Calculated properties

r²SCAN with a full core hole gives an O atom (neighbours Ga at 1.83 Å (which has 4 O), Ga at 1.88 Å (5 O), In at 2.14 Å (5 O)) in In-Ga-Zn oxide (amorphous, 1:4:1 metal atomic ratio) (defect-free, melt-quenched sample 2, broadened by 1 eV, energy scale aligned to the experimental peak of ZnO) (remark: such values missed their lab check; a learned potential made the glass) an energy of the 5th of 5 peaks in the oxygen K-edge X-ray absorption spectrum of 545.0 eV. r²SCAN with half a core hole predicts that an O atom (neighbours Ga at 1.93 Å (which has 5 O), In at 2.13 Å (5 O), In at 2.14 Å (5 O); 2.8 Å from the defect) at an O vacancy (charge 0; the missing O was bonded to 2 In and 1 Ga; nearest metals Ga at 1.7 Å, In at 1.9 Å, In at 2.4 Å, In at 3.0 Å and Ga at 3.1 Å) in a-In-Ga-O (cation ratio In:Ga = 2:1) (1 eV smearing, energy calibration from the experimental ZnO peak position) (remark: such values missed their lab check; a learned potential made the glass) has an energy of the 5th of 5 peaks in the oxygen K-edge X-ray absorption spectrum of 546.7 eV.